How well do first-principles methods describe Th3B2C3 (P2/m)?

Density: lab: 9.94 g/cm³ (from unit cell) | calculated: PBEsol 10.13 g/cm³; r2SCAN+rVV10 9.76 g/cm³; r2SCAN 9.66 g/cm³